First-principles data

Task: estimate the hybrid DFT (HSE06) result for monoclinic Cs4Bi2CuCl12 in No. 12.
Answer: calculated band-gap energy (incl. SOC) 1.92 eV

Q: What does DFT (r2SCAN) give for orthorhombic Fe2IrPt5 in No. 55?
A: The calculated band-gap energy (incl. SOC) is 0.00 eV.

Q: What does DFT (r2SCAN) give for tetragonal Cu15Al4Sn in No. 123?
A: The calculated band-gap energy (incl. SOC) is 0.00 eV.

Task: estimate the DFT (r2SCAN) result for tetragonal BaNiRhSb2 in No. 119.
Answer: calculated band-gap energy (incl. SOC) 0.00 eV

Task: estimate the DFT (r2SCAN) result for hexagonal TiNbSnC in No. 186.
Answer: calculated band-gap energy (incl. SOC) 0.00 eV

Q: What does r2SCAN+rVV10 give for BaAgTe2Se4 in I-42m?
A: The calculated band-gap energy (incl. SOC) is 0.00 eV.

Task: estimate the DFT (r2SCAN) result for orthorhombic ScHfNi2Al4 in No. 38.
Answer: calculated band-gap energy (incl. SOC) 0.00 eV

Q: What does DFT (r2SCAN) give for orthorhombic BiCu3Se4 in No. 31?
A: The calculated band-gap energy (incl. SOC) is 0.00 eV.

Task: estimate the DFT (r2SCAN) result for Ta3C in R-3m.
Answer: calculated band-gap energy (incl. SOC) 0.00 eV

Task: estimate the r2SCAN+rVV10 result for rhombohedral Rb3Pu3SnSe8 in No. 166.
Answer: calculated band-gap energy (incl. SOC) 0.00 eV

Q: What does DFT (r2SCAN) give for tetragonal Sc2Ir5B2P in No. 127?
A: The calculated band-gap energy (incl. SOC) is 0.00 eV.

Task: estimate the DFT (r2SCAN) result for trigonal Ba3YPt2O9 in No. 164.
Answer: calculated band-gap energy (incl. SOC) 0.00 eV

Q: What does DFT (r2SCAN) give for tetragonal ScHfTi2Sb2 in No. 107?
A: The calculated band-gap energy (incl. SOC) is 0.00 eV.

Task: estimate the DFT (r2SCAN) result for tetragonal SrFeAuP in No. 129.
Answer: calculated band-gap energy (incl. SOC) 0.00 eV

Q: What does DFT (r2SCAN) give for tetragonal La2Rh2Bi in No. 127?
A: The calculated band-gap energy (incl. SOC) is 0.00 eV.

Q: What does DFT (r2SCAN) give for orthorhombic Pd3Au4In in No. 71?
A: The calculated band-gap energy (incl. SOC) is 0.00 eV.